r2SCAN meta-GGA gives MgGa2S4 (P-42m, tetragonal) a field gradient Vzz (Mg) of -0.96 ×10²¹ V/m², a field gradient's asymmetry (Mg) of 0.00, a quadrupole coupling size (Mg) of 4.60 MHz, a highest NQR line (Mg) of 1.38 MHz, a field gradient Vzz (Ga) of 0.45 ×10²¹ V/m² and a field gradient's asymmetry (Ga) of 0.97.

r²SCAN+U gives Sr2FeNbO6 (P4/mmm, tetragonal) an electron effective mass of 1.60 m_e.